DFT results

We ran optB88-vdW on NiPtIr2 (space group P4/mmm, No. 123) (remark: doubtful: it includes the strain energy of another functional's geometry) and found that its energy relative to the I-4m2 structure is 69.46 meV/atom.